{"formula": "alpha-cristobalite SiO2 (101) surface carrying 4.9 × 10¹⁴ single silanols/cm²", "case": "band of the O-H stretch of hydrogen-bonded OH bonded to Si (one mode per cell) at the reacting site before the step O-Hf(OMe)3* + H2S → O-Hf(OMe)2(SH)* + MeOH (earlier: Hf(OMe)4 monomer binds at O-H and loses OMe as MeOH), 1.6 nm² cell", "xc": "r2SCAN+rVV10", "remark": "not checked against measurements", "infrared intensity (per cell, field normal to the surface) [km/mol]": 260}